{"formula": "hydroxylated α-Al2O3(0001), with 15.3 bridging OH per nm²", "case": "band of the O-H stretch of OH bonded to two Al (5 modes per cell) at the reacting site after the step O-H* + HfI4 → O-HfI3* + HI, 1.4 nm² cell", "xc": "r²SCAN+rVV10", "remark": "the product may have lower forms", "mean length of the bonds involved in the stretch [Å]": 0.962, "k_∥ (Cartesian, interatomic, along the bond) [eV/Å²]": 48.8}
{"formula": "Cu3Al", "sg": "Pmmn", "case": "interstitial Cl, with the a axis shorter than b", "xc": "RPBE", "remark": "not checked against measurements; a host atom left its site as it relaxed; may not be converged with the cell's size", "formation energy above that of the most favorable Cl site, at the Cu-rich extreme where the formation energy of a native defect falls to zero [eV]": 2.03, "formation energy above that of the most favorable Cl site, at the Al-rich extreme where the formation energy of a native defect falls to zero [eV]": 1.77, "formation energy relative to the most stable Cl site, at the midpoint of the chemical potential range [eV]": 1.78}
{"formula": "hydroxylated MgO(111) substrate with 13.1 × 10¹⁴ bridging OH groups/cm²", "case": "C atom (in C3H9Si; bonded to 3 H and Si; one of 3 alike) of the adsorbed product of the step O-H* + SiMe3(NMe2) → O-SiMe3* + HNMe2, surface coverage 1.09 nm⁻²", "xc": "HSE06 ΔSCF on r²SCAN+rVV10 geometries", "remark": "its lab check passed, but had no case like this; the product may have lower forms", "C 1s core ionization energy (relative to the vacuum level of the surface with no adsorbate, calibrated using one experimental peak) [eV]": 287.97}
{"formula": "gas-phase ion-pair formation e⁻ + AlMe(dmae) → Al(dmae)⁺ + CH3⁻ + e⁻", "case": "dmae: 2-dimethylaminoethoxo", "xc": "ωB97M-V//ωB97X-D3(BJ)", "remark": "not checked against measurements", "E_th (thermochemical, 0 K) [eV]": 8.49}
{"formula": "bond-scission step SiCl3N(C(CH3)(NCH(CH3)2))(CH(CH3)2)(ad) → Cl(ad) + SiCl2N(C(CH3)(NCH(CH3)2))(CH(CH3)2)(ad) on the Si-terminated (111) facet of CoSi2", "xc": "rev-vdW-DF2", "remark": "this method missed its lab check; a lower, chelated state may have been missed", "forward activation barrier from the adsorbed reactant [eV]": 1.10}
{"formula": "MoCl5 adsorbed on Mo(110)-(2×1)-O with 0.5 ML O in threefold hollows", "case": "coverage 0.89 per nm², reacted: split into MoCl4 (on Mo and O) and Cl (on Mo), 1 Mo-Cl bond opened", "xc": "rev-vdW-DF2", "remark": "not checked against measurements; other products may be lower", "reactive adsorption energy from the gas (negative if exothermic) [eV]": -3.62}
{"formula": "hexagonal GaN", "case": "vacancy–tin complex (V_N–Sn_Ga), net magnetization 1 μB (q = +1), 0 μB (q = 0)", "xc": "HISS", "remark": "such values missed their lab check", "Franck–Condon relaxation energy in charge state +1 after a vertical transition from charge state 0 [eV]": 0.88, "dimensionless Huang–Rhys coupling constant S for the defect relaxing in charge state +1 from its charge 0 geometry": 50, "ħω_eff, charge state q = +1, along the +1/0 configuration coordinate [meV]": 15, "Franck–Condon relaxation energy in charge state 0 after a vertical transition from charge state +1 [eV]": 0.89, "dimensionless Huang–Rhys coupling constant S for the defect relaxing in charge state 0 from its charge +1 geometry": 38, "ħω_eff, charge state q = 0, along the +1/0 configuration coordinate [meV]": 21}
{"formula": "clean Ru(0001)", "case": "surface Ru atom (bonded to 9 Ru, and to C of the adsorbate; level with the adsorbate-free surface's top heavy atom; one of 3 alike) beside the adsorbed product of the step InMe3 → InMe2* + Me*, surface coverage 0.99 nm⁻²", "xc": "r²SCAN on r²SCAN+rVV10 geometries", "remark": "the product may have lower forms", "ground-state QTAIM charge of Ru [e]": 0.06, "final-state Bader charge of Ru, including the core-hole charge [e]": -0.22}
{"formula": "oxygen vacancy (V_O) in amorphous indium gallium oxide with In:Ga = 3:1", "case": "sample #7, 180 atoms", "xc": "r2SCAN", "remark": "a learned potential made the glass; not checked against measurements", "long-range migration enthalpy E_m from the ground-state site, q = +2 [eV]": 1.65}
{"formula": "amorphous gallium-zinc oxide (5:1 Ga:Zn)", "case": "O atom (bonded to 2 Ga and 1 Zn; 2.98 Å from the defect) at interstitial H (charge +1; as a hydroxyl; nearest metals Ga at 2.4 Å, Zn at 2.4 Å, Ga at 2.6 Å, Ga at 3.1 Å and Ga at 3.2 Å)", "xc": "r2SCAN", "remark": "such values missed their lab check; a learned potential made the glass; the sign means little, as η is near 1", "¹⁷O quadrupole coupling constant (C_Q) [MHz]": -5.01, "quadrupolar asymmetry parameter η_Q": 0.94}
{"formula": "Ge(100)-2×1:H, with a single H on every dimer atom", "case": "reaction Ge-H* + Ge2H6 → Ge-GeH3* + GeH4, in-plane cell area 1.28 nm²", "xc": "HSE06-D3(BJ)//r²SCAN+rVV10", "remark": "r2SCAN+rVV10 missed its lab check on barriers; a lower path may exist", "ΔE‡ (from the adsorbed state) [eV]": 2.27, "apparent barrier (transition state vs. separated reactants) [eV]": 1.70}
{"formula": "isolated HfO2(101) slab of 6 cation layers cleaved from the bulk polar orthorhombic Pmn21 phase", "case": "indexed on a 3.4 × 5.1 × 3.8 Å cell, with 1 × (OH⁻ added on the positive face and H⁺ added on the negative face) per 26 Å² cell, faces named by its polarization as cut", "xc": "r²SCAN+rVV10", "remark": "not checked against measurements; the film left that phase as it relaxed, and what it became depends on the search; sensitive to the arrangement of H; the k-mesh can miss a band edge", "ionization energy I at the face with positive polarization charge [eV]": 6.78, "ionisation potential at the negatively polarised face [eV]": 6.35, "depth of the conduction band minimum below the vacuum level of the positive polar face [eV]": 3.00, "electron affinity E_vac − E_C on the side with negative bound polarization charge [eV]": 2.57, "calculated band gap (counting any surface states) [eV]": 3.8}
{"formula": "O-deficient site (V_O) with added F close to the a-Al2O3/a-In3GaZn2O8 interface", "case": "d_int = 0.4 Å (in a-Al2O3, from interface #1)", "xc": "HSE06", "remark": "one site in one model; a lower structure may be missing; not checked against measurements", "energy to release F to an interstitial site 4.8 Å into amorphous Al2O3, Fermi level at the VBM of amorphous In3GaZn2O8 [eV]": 1.21, "F binding energy relative to interstitial F 4.8 Å into a-Al2O3, positive if bound, E_F at midgap of a-In3GaZn2O8 [eV]": 1.21, "E_B, positive when bound, relative to interstitial F 4.8 Å deep in amorphous Al2O3, E_F = E_CBM of amorphous In3GaZn2O8 [eV]": 1.21}
{"formula": "the reaction cyclo[CH2CH2CH2CH2CH2CH2]* → cyclo[CH2CH2CH2CH2CH2CH]* + H* on Ni(111)", "xc": "RPBE//rev-vdW-DF2", "remark": "the reactant is unbound in this method, so this means little", "forward activation barrier from the adsorbed reactant [eV]": 1.05}
{"formula": "amorphous gallium-zinc oxide (2:1 Ga:Zn)", "case": "Ga atom (bonded to 4 O at 1.83 to 1.95 Å), melt-quench model no. 1, without defects", "xc": "r2SCAN", "remark": "such values missed their lab check; a learned potential made the glass; the sign means little, as η is near 1", "C_Q (e²qQ/h) of ⁷¹Ga [MHz]": 20.2, "quadrupolar asymmetry parameter η_Q": 0.97}
{"formula": "TS3 structure on the Ti–O cleavage pathway of Ti(OH)2F-OTi(OH)3 (a molecular model of TiO2) reacting with HF in water", "case": "3 further explicit waters, etchant at 1 mol/L, a path on which the metal first binds the new group; at this point: Ti-O breaks", "xc": "B3LYP-D4/C-PCM", "Ti-O bond distance (bond to the leaving group) [Å]": 3.146, "absolute value of the imaginary frequency [cm^-1]": 61}
{"formula": "H2O + GeH2(GeH3)2 reaction yielding GeH4 + GeH2(OH)(GeH3) in water", "case": "un-ionized molecules at 1 M in pure water, without explicit solvation", "xc": "r²SCAN-D4/SMD//B3LYP-D4", "remark": "checked against only a few measurements", "reaction Gibbs energy Δ_rG at 25 °C [kJ mol⁻¹]": 10.3}
{"formula": "amorphous mixed oxide of indium, gallium and zinc in the atomic proportions 1:4:1", "case": "O atom (bonded to 2 Ga and 1 Zn at 1.81 to 1.99 Å), melt-quench model no. 1, without defects", "xc": "r²SCAN with semicore states", "remark": "such values missed their lab check; a learned potential made the glass", "¹⁷O quadrupole coupling constant (C_Q) [MHz]": 5.05}
{"formula": "aqueous cleavage of the B-N bond of B(OH)2-NHB(NH2)2 (a cluster model of boron nitride) by acid hydrolysis with H3O⁺", "case": "3 additional explicit water molecules, 1 M etchant, associative mechanism", "xc": "ωB97M-V/SMD//B3LYP-D4", "remark": "this method missed its lab check; in ωB97M-V/SMD it lies below a neighboring minimum, so is no barrier from that side", "G_rel of the 3rd TS (B-N bond-breaking step, T = 25 °C, zero at isolated reactants) [kJ mol⁻¹]": 12.9}
{"formula": "unsupported 6-cation-layer (001) slab cleaved from ferroelectric o-HfO2 (Pca21)", "case": "polar axis ∥ c, per 1×2 cell (52 Å²): 2 adsorbed OH⁻ (+P face), 2 adsorbed H⁺ (−P face), 1 Ti_Hf (outermost cation layer, +P face)", "xc": "r²SCAN+rVV10", "remark": "this method missed its lab check", "energy change on moving Ti from the slab centre to this site (negative if favourable) [eV per Ti]": -0.989}
{"formula": "glassy HfSiO4", "case": "reaction Si-O + H2O → Si-OH + H-O of one molecule with one Si-O bond, single site chosen for a low-energy product: bond length 1.68 Å, Si under attack with 4 O neighbors, departing O with 2 Si neighbors and a bond angle of 130°", "xc": "transition-state theory on r²SCAN+rVV10", "remark": "not checked against measurements; a learned potential made the glass; other bonds change too; includes the molecule's move from another atom, where it may react more easily; no tunnelling or back reaction", "log10 of the frequency factor in s⁻¹ at 25 °C, zero-point term included": 14.4, "log10 of the frequency factor in s⁻¹ at 400 °C, zero-point term included": 13.3, "log10 of the frequency factor in s⁻¹ at 900 °C, zero-point term included": 13.0}
{"formula": "ZrAl", "sg": "Cmcm", "case": "0.2 at.% excess Zr", "xc": "RPBE + transition-state theory with r²SCAN vibrations", "remark": "the same calculation in r2SCAN missed its lab check on diffusion in compounds; a lower path may exist", "activation energy for net-transport (not tracer) diffusion of Al along the a axis at 300 °C [eV]": 2.67, "log₁₀ of the a-axis Al diffusivity for net mass transport (not the tracer diffusivity) in cm²/s at 100 °C": -39.5, "log₁₀ of the a-axis Al diffusivity for net mass transport (not the tracer diffusivity) in cm²/s at 300 °C": -27.0, "log₁₀ of the a-axis Al diffusivity for net mass transport (not the tracer diffusivity) in cm²/s at 400 °C": -23.5}
{"formula": "Br atom elimination from BBr2(SH) upon gas-phase electron capture to leave the BBr(SH)⁻ anion", "xc": "r²SCAN-D4//ωB97X-D3(BJ)", "remark": "not checked against measurements", "E_th (thermochemical, 0 K) [eV]": 3.09}
{"formula": "dissociation of adsorbed AlH3(N(CH3)3) into adsorbed AlH2(N(CH3)3) and an adsorbed H atom on the Al/Ir-terminated (110) surface of IrAl", "xc": "rev-vdW-DF2", "remark": "this method puts whole depositions too far uphill; a bond is so stretched that an adsorbate may be little more than its pieces", "ΔE of reaction with adsorbates at infinite separation [eV]": -0.14}